Computed values

Within r2SCAN meta-GGA, YPdAuSi2 (space group I-4m2, tetragonal) is found to have a L* of 74, a CIELAB a* of 4, a CIELAB b* of 5 and a C* value in CIELAB color space of 6.

V2MoAl (space group P4/mmm, tetragonal) was studied in r2SCAN meta-GGA, where its L* equals 82, its CIELAB a* equals 2, its CIELAB b* equals 5 and its C* value in CIELAB color space equals 5.